Simulation summary

Task: estimate the RPBE on rescaled rev-vdW-DF2 geometries result for one tin atom incorporated substitutionally on the silicon sublattice of tetragonal MoSi₂ at 4.5 Å below the Mo/Si-terminated (110) surface (remark: the same calculation in rev-vdW-DF2 missed its lab check on pure metals).
Answer: impurity formation energy E_form for Sn in place of Si, relative to the elemental solids α-Sn and Si 2.17 eV

Q: What does RPBE on rescaled rev-vdW-DF2 geometries give for Nb_Ti defect at a depth of 1.0 Å in Si-terminated C49-TiSi₂(021) (b the longest axis and a the shortest) (remark: the same calculation in rev-vdW-DF2 missed its lab check on pure metals; the real surface would probably be partly covered by its own adatoms)?
A: The substitution energy E_sub (Nb on the Ti site, elemental solid reference states) is 0.18 eV and the E_seg (vs. equivalent site 4.5 Å deep, negative when this site is preferred) is -0.05 eV.